Computed values

Formula  Symmetry  System  Method  Remark  Result
OH-terminated α-cristobalite SiO2(101) bearing 4.9 single Si–OH groups per square nanometer  -  N atom (in C8H19MoN2O; bonded to C and Mo; accepting an H bond from O) of the adsorbed product of the step O-Mo(NtBu)2(NMe2)* + H2O → O-Mo(NtBu)2(OH)* + HNMe2 (earlier: Mo(NtBu)2(NMe2)2 binds at O-H and loses NMe2 as HNMe2), surface concentration Γ = 0.61 nm⁻²  PBEsol ΔSCF on r²SCAN+rVV10 geometries  not checked against measurements; the product may have lower forms  core-level N 1s binding-energy shift (relative to N bonded to C and Mo in gaseous Mo(NtBu)2(NMe2)2) 0.81 eV
N2OSi2  #36  hydrogen in an interstitial position, charge +1, atom: N with 1 H at 1.04 Å and 3 Si at 1.83 to 1.85 Å, 1.0 Å from the defect  HSE06 ΔSCF on r²SCAN geometries  such values missed their lab check  N 1s core-level shift relative to the perfect crystal 3.19 eV
(10-10)-oriented AlN whose outermost Al atoms each carry one NH2 and whose outermost N atoms each carry one H  -  N atom (in C6H18HfN3; bonded to 2 C and Hf; one of 3 alike) of the adsorbed product of the step N-H* + Hf(NMe2)4 → N-Hf(NMe2)3* + HNMe2, surface concentration Γ = 1.08 nm⁻²  r²SCAN ΔSCF on r²SCAN+rVV10 geometries  not checked against measurements; the product may have lower forms  ΔE_B(N 1s) vs. N bonded to 2 C and 1 Hf in Hf(NMe2)4(g) -1.56 eV; initial-state component of the N 1s XPS chemical shift with respect to N bonded to 2 C and Hf in gaseous tetrakis(dimethylamido)hafnium -0.63 eV; N 1s final-state shift referenced to N bonded to 2 C and Hf in gaseous TDMAHf -0.93 eV
wurtzite GaN  P63mc  F on N's site next to a vacancy of Ga, charge -1, atom: N with 3 Ga at 1.85 to 1.86 Å, 2.1 Å from the defect  PBEsol ΔSCF on r²SCAN geometries  such values missed their lab check  N 1s core-level shift relative to the perfect crystal -1.80 eV
CoSi2(111) without adsorbates, its outer trilayer consisting of one Co plane between two Si planes  -  N atom (in C6H18N3Si; bonded to 2 C and Si, and to Si of the surface; one of 2 alike) of reacted SiH(NMe2)3 (split into C6H18N3Si (on Co and Si) and H (on Co)), surface concentration Γ = 0.91 nm⁻²  RPBE ΔSCF on r²SCAN+rVV10 geometries  not checked against measurements; other products may be lower  N 1s binding energy shift with respect to N bound to 2 C and one Si in gaseous tris(dimethylamino)silane after addition of the adsorbate-free substrate's work function 0.97 eV
Si3N4 on polar-face GaN  -  N atom (bonded to 3 Si at 1.72 to 1.79 Å; 5.7 Å into the amorphous Si3N4 from the interface at the Ga face (0001) of GaN) in a stack  HSE06 ΔSCF  atoms' shifts narrowly missed their lab check; one small model of the interface; includes this model's interface dipole  ΔE_B(N 1s) referenced to the average line position inside the GaN 0.34 eV
Ru(0001) with a quarter monolayer of atomic oxygen adsorbed at hcp hollows in a (2×2) arrangement  -  N atom (bonded to H, C and N; donating an H bond to O) of intact adsorbed 1,2,4-triazole, surface concentration Γ = 0.99 nm⁻²  r²SCAN ΔSCF on r²SCAN+rVV10 geometries  not checked against measurements  core-level N 1s binding-energy shift (relative to N bonded to H, C and N in gaseous triazole, after adding the adsorbate-free surface's work function) -1.60 eV; initial-state part of the N 1s shift (relative to N bonded to H, C and N in gaseous triazole, after adding the adsorbate-free surface's work function) 0.96 eV; final-state (screening) part of the N 1s shift (relative to N bonded to H, C and N in gaseous triazole, after adding the adsorbate-free surface's work function) -2.56 eV
amorphous Al2O3 surface with F at an areal density of 7.2 atoms/nm²  -  N atom (bonded to 2 H and C, and to Al of the surface) of intact adsorbed aniline, surface concentration Γ = 0.90 nm⁻²  PBEsol ΔSCF on r²SCAN+rVV10 geometries  not checked against measurements; one small patch, and a learned potential made the glass; the surface is metastable, as it has a lower form; a bond of the surface opens  ΔBE(N 1s) vs. N bonded to 2 H and C in C6H5NH2(g) 1.90 eV